## Zr5Ge3O (10-11) (space group P63/mcm, #193)
PBEsol results
surface energy σ: 1.94 J/m^2

## NiPt (space group Pm)
r²SCAN results
rigidity modulus: 85 GPa
elastic modulus (E): 226 GPa

## Y6WO12 (0001) (space group R-3, #148)
r²SCAN results
ionization potential: 6.16 eV

## NiIn14Ge6S28 (001) (space group P-1, #2)
r²SCAN results
ionization potential: 5.45 eV

## BaCaU2Pt4 (space group P2/c, #13)
r²SCAN results
B_0: 64 GPa

## MgAl28O42 (space group P3, #143)
r²SCAN results
formation energy from the elements: -3.23 eV atom⁻¹

## V2MnB2 (space group P4/mbm, #127)
r²SCAN results
volume per atom: 9.2 Å³/atom

## SrNb2Se4 (space group Pbcm)
HSE06 results
computed band gap E_g: 1.06 eV

## Mg3P2 (space group P42/nmc, #137)
r²SCAN results
theoretical density: 2.06 g/cm^3
E_hull (compound itself excluded from the hull): 24 meV per atom
cohesive energy: 3.18 eV atom⁻¹
expt.: Mg3P2 (Ia-3): density 2.055 g/cm³

## Mg2ZnTeSe2 (space group Imm2)
HSE06 results
computed band gap E_g: 2.83 eV

## Mg3Ge3V2O12 (space group C2/c, #15)
r2SCAN+U results
rigidity modulus: 41 GPa
elastic modulus (E): 109 GPa

## RaHo2Th(OH)12 (space group P-6, #174)
r²SCAN results
volume per atom: 9.7 Å³/atom

## Ca4AgZn3 (space group Pmm2, #25)
r²SCAN results
volume per atom: 26.4 Å³/atom

## ErPt (space group P63/mmc, #194)
r²SCAN results
theoretical density: 13.30 g/cm^3
E_hull (compound itself excluded from the hull): 48 meV per atom
N(E_F): 0.37 per eV per atom

## Li3Cu2Al5S10 (space group Pna21, #33)
r²SCAN results
ion-clamped dielectric constant (r²SCAN): 4.71

## SiN (space group Pbca, #61)
r²SCAN results
formation energy from the elements: -0.97 eV atom⁻¹

## Nb3I7 (space group Cmce, #64)
r2SCAN+rVV10 results
B_0: 17 GPa

## Mo2SiSe2S4 (space group Cmm2, #35)
HSE06 results
computed minimum direct band gap: 2.27 eV
computed band gap including spin-orbit coupling: 2.10 eV

## Zn3BeTe4 (110) (space group Pmn21, #31)
r2SCAN+rVV10 results
surface energy σ: 0.43 J/m^2

## cubic SrSnO3 (100)
r²SCAN results
surface energy σ: 1.26 J/m^2

## FrRu2P2 (space group P4/nmm, #129)
r²SCAN results
volume per atom: 23.6 Å³/atom

## CaMg(CO3)2 (space group P-4n2)
PBEsol, at the ground state's structure results
estimated depth of the Ce³⁺ 5d level below the conduction band edge: 1.39 eV

## AuHf18Sn5O48 (space group P2, #3)
r²SCAN results
remark: the magnetic order is undecided
net magnetic moment μ: 0.01 μB per atom

## LiNiVO4 (space group P4122, #91)
r2SCAN+U results
rigidity modulus: 73 GPa
elastic modulus (E): 185 GPa